DFT results

1. silicon impurity at the CSL Σ5 (210)[001] symmetric tilt boundary in fcc copper, 0.86 nm² per solute atom: DFT (r2SCAN) (remark: only its sign was checked against measurements) change in ideal work of separation per segregant atom, Rice-Wang thermodynamic model, segregant at its most favourable site on either fracture surface (negative if embrittling) -0.10 eV, segregation-induced change in ideal work of fracture per unit area, solute at its most stable site on either fracture surface -0.02 J/m2
2. elementary step Ru(cyclo[C(CHCH₃)CHCHCHCHCH])(CH₂CHCHCH₂)(ads) → Ru(CH₂CHCHCH₂)(ads) + cyclo[C(CHCH₃)CHCHCHCHCH](ads) on the Ru(0001) surface: rev-vdW-DF2 (remark: the saddle has no imaginary mode on a rigid slab; the barrier may be too low, as DFT didn't follow the whole path) breaking Ru-C bond distance at the TS 2.99 Å, q_Bader(ads) at the TS -0.73 e, ΔZPE‡ (forward) 0.01 eV
3. gas-phase reaction Al(CH2CHCH2)(N(CH3)2)2 → Al(CH2CHCH)(N(CH3)2) + HN(CH3)2: RPBE//PBE0-D3(BJ) (remark: not checked against measurements) 298 K enthalpy of reaction 127.2 kJ/mol
4. gas-phase abstraction Ir(EtCp)(cod) + CH3 → Ir(cyclo[CH2CH2CHCHCH2CHCHCH])(EtCp) + CH4, cod: 1,5-cyclooctadiene: ωB97X-D3(BJ) Hirshfeld charge q(Ir) in the first product 0.19 e, C-H bond length in the second product (bond formed by the reaction) 1.10 Å, Mayer bond index for the C-H bond formed in the second product 1.00, Hirshfeld partial charge q(C) in the second product -0.17 e
5. clean Rh(111), Cl atom (in Cl3Hf; bonded to Hf, and to Rh of the surface; one of 2 alike) of the adsorbed product of the step HfCl4 → HfCl3* + Cl*, coverage 1.01 × 10¹⁴ cm⁻²: r²SCAN ΔSCF on r²SCAN+rVV10 geometries (remark: its lab check passed, but had no case like this; the product may have lower forms) Cl 2p3/2 binding energy (referenced to the Fermi level, calibrated to one measured line) 198.76 eV
6. cubic germanium [Fd-3m, no. 227], antimony on a germanium site at a coherent twin boundary (CTB) on (111), q = 0, impurity together with the carrier it contributes, as at high dopant concentration: PBEsol on rescaled r²SCAN geometries (VASP) (remark: not checked against measurements) segregation energy at the site closest to the fault plane (negative = bound) -0.052 eV
7. c-CH₂CH₂CH₂CH₂CHCH/Pt(111): rev-vdW-DF2 ΔE_ZPE upon adsorption 0.02 eV, Bader charge on the adsorbate (net) 0.13 e, work-function difference between the surface with and without the adsorbate, one adsorbate per 1.29 nm² -0.81 eV, highest unscaled harmonic adsorbate frequency ω_max 2994 cm^-1
8. clean W(110) surface versus an a-SiO₂ surface with 4.1 OH groups per nm², initial uptake of HfCl4 after the inhibitor butanoic acid (100 Pa; a layer with a one-molecule gap in each cell wherever it stays), under 10 Pa of precursor: transition-state theory on optB88-vdW//r²SCAN+rVV10 (no better than guessing on published processes) (remark: r2SCAN+rVV10 missed its lab check on sticking probabilities; first steps on ideal surfaces, not a film's selectivity; one patch of a glass that a learned potential made; the slab has a lower form; this approach missed its lab check on selectivity; uptake on SiO2 is rough; uptake on W(110) is rough) orders of magnitude by which uptake on W(110) is faster than on SiO₂ at 150 °C 0.0, orders of magnitude by which uptake on W(110) is faster than on SiO₂ at 250 °C 0.0, orders of magnitude by which uptake on W(110) is faster than on SiO₂ at 350 °C -0.5
9. single gas-phase pair of neutral Si and S atoms, lowest unrestricted SCF solution located: scalar-relativistic CCSD(T) (remark: unlike r2SCAN's) net number of unpaired spins at a separation of 0.5 Å 0.00
10. 1.56 at.% In-substituted Si (Fd-3m, impurity density 7.7×10²⁰ cm⁻³), periodic dopants in the neutral charge state, lattice vectors of the r2SCAN-relaxed undoped host, spin-orbit effects omitted: LAK on r²SCAN geometries (remark: not checked against measurements) E_V − E_F (undoped host with the same number of holes in jellium) 0.254 eV
11. a-TiO₂ with a surface OH coverage of 4.1 per nm², reaction OH* + EtOH → OEt* + H2O (EtOH = ethanol), in-plane cell area 1.46 nm²: rev-vdW-DF2//r²SCAN+rVV10 (remark: not checked against measurements; one patch of a glass that a learned potential made) reaction energy to the adsorbed products, relative to the separated reactants -0.66 eV, reaction energy to the fully separated products, referenced to the separated reactants -0.02 eV, gaseous product desorption energy 0.64 eV
12. amorphous oxide with a metal composition of In:Ga:Zn = 5:1:3, In atom (bonded to 5 O; 3.22 Å from the defect) at an O vacancy holding two H (charge +2; as one H on metal and a hydroxyl; the missing O was bonded to 3 In and 1 Zn; nearest metals In at 2.1 Å, In at 2.1 Å, In at 2.6 Å, Zn at 2.7 Å and In at 3.6 Å): DFT (r2SCAN) (remark: not checked against measurements; a learned potential made the glass; includes a lasting rearrangement of the glass; without the cell's charged background, about 0.2 eV higher per unit of positive charge; with the core hole its sign may differ) ΔE_B(In 1s, initial state) with respect to the pristine-film In average 0.26 eV, initial-state chemical shift of the In 1s XPS binding energy from the same atom's defect-free value 0.38 eV
13. single Mo adatom on α-cristobalite SiO2(101) with 4.9 Cl per nm², before reaction with the surface: r²SCAN+rVV10 (remark: this method missed its lab check; rests on an intact structure that is metastable against reacting with the surface) atomic binding energy to the surface, referenced to the atom in vacuum (positive if bound) 0.24 eV
14. splitting of the adsorbed amidinate complex Al(CH₃CH(CH₂)CH₃)(Me-amd) into Al(Me-amd) and CH₃CH(CH₂)CH₃ adsorbates on NiAl(110) terminated by aluminum and nickel, Me-amd: N,N'-dimethylacetamidinate: RPBE//rev-vdW-DF2 (remark: this method puts whole depositions too far uphill) ΔE_rxn (species adsorbed separately) 0.38 eV
15. GaN [P63mc], Fe on Ga's site at the prismatic stacking fault on (11-20), with a shift of 1/2[1-101], charge 0: DFT (r2SCAN) local magnetic moment on Fe in the site adjacent to the fault plane 3.89 μB, magnetic moment of the iron atom at a site remote from the fault plane 3.91 μB
16. ZnO (P63mc) with Ge on 1.39% of the Zn sites (5.9×10²⁰ cm⁻³), periodic array of neutral dopants, at the undoped r2SCAN lattice, no spin-orbit coupling: TASK on r²SCAN geometries (remark: the same calculation in HSE06 missed its lab check) rigid-band optical mass m*_opt along c of the undoped crystal at matched electron density 0.447 m_e, Drude effective mass transverse to the c axis of the dopant-free host with the same number of electrons in rigid bands 0.467 m_e
17. cubic scandium trialuminide [Pm-3m, no. 221], magnesium on a scandium site at a coherent twin boundary (CTB) on (111), reflection twin: r²SCAN (VASP) V_rel (far from the fault) 1.7 Å3
18. clean Co(0001), C atom (in C6H6N; bonded to N and 2 C, and to Co of the surface) of the adsorbed product of the step aniline → NHPh* + H* (aniline dissociates at a bond to H), coverage 1.19 × 10¹⁴ cm⁻²: r²SCAN ΔSCF on r²SCAN+rVV10 geometries (remark: its lab check passed, but had no case like this; the product may have lower forms) C 1s binding energy (referenced to the Fermi level, calibrated to one measured line) 285.34 eV
19. tetragonal (P42/nmc) HfO2 with Al on 6.25% of the cation sites and Ta on 6.25% of the cation sites, clamped to the polar phase's (001) plane at -2% biaxial strain, in its own lowest orientation, one quasi-random Hf28Al2Ta2O64 cell: DFT-PBEsol (remark: not checked against measurements; the tetragonal cell is distorted, and is tetragonal only on average) smallest pseudocubic lattice constant 4.881 Å, pseudocubic lattice parameter b_pc, with a_pc ≤ b_pc ≤ c_pc 5.125 Å, longest pseudocubic lattice constant 5.253 Å
20. m-HfO₂(-111), initially bare, θ(HF) = 10.7 nm⁻², reaction HF(g) → HF(surface, split or whole), 1.31 nm² slab cell: HSE06//r²SCAN+rVV10 (remark: not checked against measurements; a rebuilt layer, which a real surface needn't reach) integral reaction energy at this coverage, averaged from zero coverage -1.27 eV, coverage-averaged reaction energy, 6.9 nm⁻² → this coverage -0.64 eV
21. RhAl [Pm-3m], off-center O on Rh's site: DFT-PBEsol (remark: not checked against measurements) relative formation energy of O (most stable site = 0) under extreme Rh-rich conditions, at which a native defect forms at no energy cost 0.00 eV, relative formation energy of O (most stable site = 0) under extreme Al-rich conditions, at which a native defect forms at no energy cost 0.00 eV, E_f − E_f,min for O sites at mid-range chemical potentials 0.00 eV
22. molecular O₂ at an interstitial site in a-InGaZnO₄ with a reduced density of 4.75 g/cm³, void-adjacent site where it sits as triplet O₂ in charge state 0, one O not bonded to any metal, the other bonded to Zn at 2.45 Å: DD-PBE0 (remark: a learned potential made the glass; not checked against measurements, and a related check on crystals missed; one site in one model; includes a lasting rearrangement of the glass) transition level ε(0/−2) measured down from the CBM 0.88 eV, transition level ε(0/−1) measured down from the CBM 1.22 eV, transition level ε(−1/−2) measured down from the CBM 0.55 eV
23. the reaction W(CH3)2(CH)* → W(CH3)2* + CH* on W(110): harmonic transition-state theory on optB88-vdW//rev-vdW-DF2 (remark: the same calculation in rev-vdW-DF2 missed its lab check on barriers; the saddle has no imaginary mode on a rigid slab; the barrier may be too low, as DFT didn't follow the whole path) decadic logarithm of the forward rate coefficient in s⁻¹ at 200 °C 7.9, decadic logarithm of the forward rate coefficient in s⁻¹ at 300 °C 8.7, decadic logarithm of the forward rate coefficient in s⁻¹ at 400 °C 9.2, log10 of the reverse rate constant in s⁻¹ at 300 °C, per site at unit coverages 5.8
24. clean MgO(100), reaction Mg(tfac)* + Htfac(g) → Mg(tfac)2* + H* (on O) (tfac = trifluoroacetylacetonate) at a top Mg atom (originally bonded to 5 O), 1.41 nm² slab cell: ωB97M-V//r²SCAN+rVV10 (remark: not checked against measurements; a state may be metastable; crowded by its periodic images) energy change on ligand uptake -1.39 eV
25. a-Si₃N₄ with 4.3 NH₂/nm² and 4.3 NH/nm², reaction Ru(dmbd)(CO)3 → RuC9H10O3(NH2)* (in which the surface's Si-N bond parts, with what it took from the surface in brackets; Ru(dmbd)(CO)3 = tricarbonyl(2,3-dimethylbutadiene)ruthenium) at a full inhibitor layer of acetic acid (bound by AcOH + NH2* → C2H3O2* + NH3; 4.3 per nm²), less one molecule per cell,, 1.16 nm² periodic slab, gas held at 10 Pa: transition-state theory on ωB97M-V//r²SCAN+rVV10 (remark: not checked against measurements; an unconfirmed saddle; its edge-sharing tetrahedra may be unusually reactive; one patch of a glass that a learned potential made; the slab has a lower form; with estimated vibrations) E_a(from adsorbed state, 250 °C) in the Arrhenius rate law 1.77 eV, log10 k_fwd (k_fwd in s⁻¹, adsorbed reactant) at 250 °C -5.6, log10(k_rev/s⁻¹) at 250 °C -1.8, base-10 logarithm of the reactive sticking coefficient, 250 °C -17.2
26. ZrSi2-type LuGe₂, (010) single crystal, in-plane transport perpendicular to [001], fully diffuse surface scattering (p = 0): r²SCAN + a Boltzmann size-effect model (remark: not checked against measurements; its bulk resistivity comes from a calculation that missed its lab check) resistivity of a 5 nm wide square wire at 295 K 47.9 micro-ohm cm, resistivity of a 10 nm wide square wire at 295 K 34.2 micro-ohm cm, resistivity of a 20 nm wide square wire at 295 K 27.7 micro-ohm cm
27. noncentrosymmetric orthorhombic Pca2₁ polymorph of ZrO₂, stress-free, uniform polarization reversal through the tetragonal structure: DFT-PBEsol (remark: not checked against measurements) switching barrier E_b 41.5 meV per formula unit
28. amorphous Si-O-C network in which 9% of the atoms are C and none are H (model stoichiometry Si₄₂C₁₀O₆₄), reaction Si-O + NH3 → Si-NH2 + H-O of one molecule with one Si-O bond, attack on Si bonded to 4 O, cleaving one typical 1.61 Å bond to O that bridges 2 Si at 129°: PBE0-D3(BJ) on r²SCAN+rVV10 geometries (remark: the glass is a bond-switching model; the attacked bond doesn't fully break) theoretical zone-center band gap of the transition-state supercell 6.85 eV, theoretical product-state energy gap of the cell at the Gamma point 6.13 eV
29. (100) face of molybdenum with one gallium atom incorporated substitutionally in its first atomic layer: RPBE on rescaled rev-vdW-DF2 geometries (remark: the same calculation in rev-vdW-DF2 missed its lab check on pure metals; reference state: run without spin, though it may be magnetic) solute segregation energy (zero at the corresponding site 4.6 Å deep, negative where this site is more stable) -1.91 eV
30. amorphous MoO₃ slab with a surface OH density of 4.1 per nm², modeling the native oxide on molybdenum, reaction O-H* + MoO2Cl2 → O-MoOCl2(OH)*, 1.46 nm² periodic slab, gas held at 10 Pa: transition-state theory on optB88-vdW//r²SCAN+rVV10 (remark: r2SCAN+rVV10 missed its lab check on sticking probabilities; an approximate top, which may be no true saddle; one patch of a glass that a learned potential made; the product can fall back, so it assumes a further step that takes 1 s; with estimated vibrations) log10 of the net turnover frequency in s⁻¹ at 150 °C, neglecting competing reactions -10.3, log10 of the net turnover frequency in s⁻¹ at 250 °C, neglecting competing reactions -11.0, log10 of the net turnover frequency in s⁻¹ at 350 °C, neglecting competing reactions -11.4, log10 of the net turnover frequency in s⁻¹ at 450 °C, neglecting competing reactions -11.6
31. Si0.5Ge0.5(100)-(2×1), with one Cl on each dimer atom, etch step (*Si)2GeCl2 + Cl(g) → (*Si)GeCl3 + *Si• (Cl• breaking the Ge-Si back bond, from the Ge side; once the site has reacted with 1 Cl2), at a site where one Ge atom starts bonded to Cl at 2.14, Cl at 2.24, Si at 2.37, Si at 2.46 Å, 1.22 nm² cell: r²SCAN+rVV10 (remark: this method missed its lab check on barriers; includes the strain of a crowded layer; its electronic state is in doubt; one random arrangement of the alloy; semilocal DFT tends to lower or remove radicals' barriers; the etchant has already bound at the start; the path was followed in a higher electronic state; the saddle may be that of another motion) barrier height measured from the initial state of the reaction path 0.10 eV
32. polar orthorhombic ZrO₂ (space group 29) with cation-site Cd at 6.25% and compensating O vacancies on 3.12% of the O sublattice, 0 GPa, one Zr₃₀Cd₂O₆₂ quasirandom supercell, spatially uniform +P to −P switching, cross-plane oxygen motion through Pbcm: DFT-PBEsol (remark: the same calculation in r2SCAN+rVV10 missed its lab check; real films switch at far lower fields) intrinsic coercive field from the maximum slope of the switching path, forward 15.7 MV/cm, intrinsic coercive field from the maximum slope of the switching path, backward 15.7 MV/cm